Rh(111) on top of ZrO2(001) (baddeleyite structure) | r2SCAN+rVV10 with HSE06 band edges | electron barrier 1.74 eV
Co in place of W at the interface of WSi2(110) on Si(001), 1.12×10¹⁴ per cm² | HSE06 (remark: another sort of site lies lower; an idealized interface; the same calculation in r2SCAN failed its lab check) | electron barrier 0.81 eV | hole barrier 0.34 eV